KLaSiSe4 in P21, In substituting for Si, 1 in 4 by r²SCAN => substitution energy 1.37 eV
SnPt8 in I4/mmm by r2SCAN-L => density of states within about 0.2 eV of the Fermi level 0.991 states/eV per atom
Ir2RuWO8 in Cmm2, neutral oxygen vacancy defect (VO) (site 2 of 4), supercell of 24 atoms by PBEsol => density of states within about 0.4 eV of the Fermi level 0.477 states/eV per atom
AgIrTi4 in P4/mmm by r²SCAN => volume 16.3 Å³ per atom